| crystal | system | method | remark | abs. face-to-face vacuum-level offset [eV] |
|---|---|---|---|---|
| a free-standing (110) film of 4 cation layers cut from α-PbO2-type (Pbcn) TiO2 | indexed on a 4.5 × 5.5 × 4.9 Å cell, with 2 HF taken up on each face per 35 Å² cell | r2SCAN on r2SCAN+rVV10 geometries | not checked against measurements; sensitive to the arrangement of H | 0.00 |
| unsupported 3-cation-layer Hf₀.₅Zr₀.₅O₂ (101) slab cleaved from the monoclinic P21/c phase | interleaved Hf and Zr atomic planes, adsorbate-free | HSE06 on r2SCAN+rVV10 geometries | not checked against measurements; the film left that phase as it relaxed, and what it became depends on the search | 0.10 |